Calculated properties

## 4-atom Re cluster on the W(110) surface, lowest in energy among the heaped or upright isomers
r2SCAN+rVV10 results
shortest Re-Re distance within the cluster: 2.40 Å
shortest distance to a surface W atom: 2.46 Å
net Bader charge on the cluster: -0.97 e
net Hirshfeld spin moment on the cluster: 0.0 μB
adhesion energy against the free cluster frozen in this shape (positive if bound): 16.36 eV

## 3-atom rhenium nucleus on the surface of monolayer WSe2, lowest-energy structure lying parallel to the surface
r2SCAN+rVV10 results
remark: the flat form may be barely stable, or a saddle
shortest Re-Re distance within the cluster: 2.27 Å
shortest distance to a surface Se atom: 2.49 Å
net Bader charge on the cluster: 0.43 e
net Hirshfeld spin moment on the cluster: 4.3 μB
adhesion energy against the free cluster frozen in this shape (positive if bound): 2.49 eV